First-principles data

* Ta₃SeI₇ homobilayer: r²SCAN+rVV10 (remark: this method failed a lab check: normal stiffness) normal stiffness 51.0 GPa/nm